Q: What does SCAN+rVV10 give for a neutral Te vacancy in a sheet of HfZrS₂Te₂ (periodic cell with 36 atoms) (remark: doubtful)?
A: The work function φ is 4.9 eV.